Simulation summary

[r2SCAN on HSE06 geometries] monoclinic zirconium(IV) oxide (space group P21/c), H–Cl defect pair (H_i–Cl_O), charge +1, spin 1/2, on the O site with 3 Zr at a mean 2.09 Å, about C1 symmetry, nucleus: O with 4 Zr at 2.11 to 2.30 Å, 2.11 Å from the atom with the most spin (remark: this charge is never the stable one; in a test radical the isotropic part was over 25% off the all-electron value): ¹⁷O isotropic hyperfine coupling constant = -3.59 MHz, ¹⁷O anisotropic hfi parameter (A∥ − a)/2 = -7.26 MHz
[r2SCAN+rVV10] bare NiSi(010), in the setting Pnma, whose b is the shortest axis, N atom (bonded to 2 C and Hf, and to Si of the surface) of intact adsorbed HfCp(NMe2)3, coverage 0.44 per nm² (remark: the thin slab distorts; the surface is metastable, as it has a lower form): bonded N–C distance = 1.48 Å, bonded N–Hf distance = 2.26 Å, bond length between adsorbate N and surface Si = 1.92 Å, height above the topmost non-hydrogen atom of the adsorbate-free surface = 2.0 Å
[r2SCAN on HSE06 geometries] antiferrodistortive strontium titanium trioxide, Na–Na defect pair (Na_Sr–Na_Sr), charge -1, spin 1/2, about C1 symmetry, nucleus: Sr with 12 O at 2.63 to 2.92 Å, 2.92 Å from the atom with the most spin (remark: this charge is never the stable one; some of the distortion may be the host's own; the isotropic part lacks core polarization): isotropic HFC of ⁸⁷Sr = 3.77 MHz, axial part (A∥ − A_iso)/2 of the ⁸⁷Sr hyperfine interaction = -0.10 MHz
[r2SCAN] N_O-H complex near the a-HfO2/a-InGa3Zn2O8 interface, z = 0.6 Å into amorphous InGa3Zn2O8, with z = 0 at interface 1 (remark: one site in one model; includes a wider rearrangement of the stack; the passivant doesn't stay bonded at the defect; not checked against measurements): dissociation energy for release of a free H atom, defect charge q = +4 in both initial and final states = 3.91 eV, dissociation energy for release of a free H atom, defect charge q = +3 in both initial and final states = 3.32 eV, dissociation energy for release of a free H atom, defect charge q = +2 in both initial and final states = 3.01 eV, dissociation energy for release of a free H atom, defect charge q = +1 in both initial and final states = 3.01 eV
[HSE06 ΔSCF on r2SCAN geometries] c-elemental silicon, Te–Bi defect pair (Te_Si–Bi_Si), charge +1, atom: Te with 6 Si at 2.55 to 3.18 Å and 1 Bi at 3.23 Å, part of the defect (remark: such values missed their lab check, which had only other elements; one k-point can split like atoms by about 0.3 eV): Te 3d core-level binding energy shift relative to substitutional Te on the Si site in charge state +2 = -1.32 eV
[ωB97M-V//r2SCAN+rVV10] (01-12) surface of InF3, reaction In* + 3 F* + 2 N2H4(g) → In vacancy + InF3(N2H4)2(g) at a top In atom (originally bonded to 6 F), in-plane supercell area: 1.17 nm2 (remark: not checked against measurements): overall reaction energy, normalized per atom removed = 2.08 eV
[HSE06] V_As near the Al2O3/In0.5Ga0.5As(110) interface, depth 3.1 Å into In0.5Ga0.5As from interface 1 (top In0.5Ga0.5As(110)/Al2O3 interface), bonded to 2 Ga and 2 In (remark: one site in one model): total spin magnetic moment (q = -1) = 0.00 μ_B, minimum Ga-In distance across the vacancy (q = -1) = 2.80 Å
[PBEsol on HSE06 geometries] zinc-blende gallium monophosphide (space group F-43m), Zn–Mg defect pair (Zn_Ga–Mg_Ga), charge -1, spin 1/2, about Cs symmetry, nucleus: P with 4 Ga at 2.35 to 2.37 Å, 3.73 Å from the atom with the most spin, mean of 2 alike (remark: probably depends on the cell's size; the isotropic part lacks core polarization; in a test radical the isotropic part was over 25% off the all-electron value): ³¹P isotropic hyperfine interaction a_iso = 8.56 MHz, anisotropic part of the ³¹P hyperfine tensor, (A∥ − a_iso)/2 = 10.6 MHz
[PBEsol on HSE06 geometries] monoclinic indium gallium zinc oxide (InGaZnO4) (space group P2/m), vacancy–W defect pair (V_Ga–W_In), Ga and Zn ordered in rows, charge -1, spin 1/2, on the In site with 6 O at a mean 2.19 Å, about C1 symmetry, nucleus: In with 6 O at 2.13 to 2.31 Å, 3.34 Å from the atom with the most spin (remark: sensitive to the k-mesh; the isotropic part lacks core polarization): ¹¹⁵In isotropic hyperfine constant = 684 MHz, b(¹¹⁵In) (A∥ = a + 2b) = 5.57 MHz
[DD-r2SCAN] cubic diamond (carbon), substitutional S atom, total spin moment of 0 μB in the +2 charge state and 1 μB in the +1 charge state: ε(+/2+) − Ev = 2.55 eV, Ec − ε(+/2+) = 3.04 eV
[DD-PBE0 on HSE06 geometries] baddeleyite-type hafnium(IV) oxide, vacancy–Lu defect pair (V_O–Lu_Hf), charge 0, spin 1/2, on the O site with 3 Hf at a mean 2.08 Å, about C1 symmetry, nucleus: Hf with 7 O at 2.04 to 2.25 Å, 3.38 Å from the atom with the most spin (remark: hardly checked against measurements for such a metal; the orbital term is left out, and may be large; the isotropic part lacks core polarization): Hf-177 isotropic HFCC = 16.6 MHz, dipolar ¹⁷⁷Hf hyperfine coupling constant T (A∥ = a_iso + 2T) = 0.45 MHz
[HSE06 on r2SCAN geometries] amorphous In-Ga-Zn-O (In:Ga:Zn = 2:1:2), O atom (bonded to 1 In and 2 Zn; 2.99 Å from the defect) at an O vacancy (charge 0; the missing O was bonded to 2 In and 1 Zn; nearest metals In at 1.9 Å, Zn at 2.3 Å, Zn at 2.6 Å, In at 2.7 Å and Zn at 3.2 Å) (remark: such values missed their lab check; a learned potential made the glass; it may ionize in a larger cell): ¹⁷O quadrupole coupling C_Q (eQV_zz/h) = 5.48 MHz
[r2SCAN] BP (F-43m) at 3.12% Se occupancy of the P site (1.3×10²¹ Se atoms per cm³), neutral dopants in a periodic supercell, undoped r2SCAN lattice parameters (remark: not checked against measurements): Δ(EF − E_CBM) on switching on spin-orbit coupling for the pristine host in the rigid-band approximation (RBA) at the same n-type carrier density = 0.000 eV
[ωB97M-V//ωB97X-D3(BJ)] oxidative addition [Rh(Me-amd)(CO)] + HF → [RhH(Me-amd)F(CO)] in the gas phase, Me-amd: N,N'-dimethylacetamidinate (remark: this method missed its lab check on transition metals' reaction enthalpies): H(products) − H(reactants) at 298 K = -58.6 kJ/mol, reaction free energy ΔG at 100 °C and 1 bar = -5.9 kJ/mol, reaction free energy ΔG at 200 °C and 1 bar = 8.4 kJ/mol, reaction free energy ΔG at 300 °C and 1 bar = 22.7 kJ/mol, reaction free energy ΔG at 400 °C and 1 bar = 36.9 kJ/mol
[HSE06] oxygen interstitial close to the amorphous HfO2/amorphous SiO2 interface, distance to interface 1 = 5.3 Å, in a-HfO2, CN(O) = 2 at q = +2, CN(Hf) = 3 at q = -2 (remark: one site in one model; the defect moves or rebonds away from this site): total spin magnetic moment (q = -2) = 0.00 μ_B, shortest interatomic distance from the O atom to a bonded neighbour, Hf, charge state -2 = 1.974 Å, net atomic charge on the O atom from IAO population analysis, charge state -2 = -0.77 e
[HSE06] wurtzite zinc monoxide, Sn-on-Zn substitution, total spin moment of 0 μB in the +2 charge state and 1 μB in the +1 charge state: ε(+/2+) − Ev = 2.32 eV, Ec − ε(+/2+) = 0.22 eV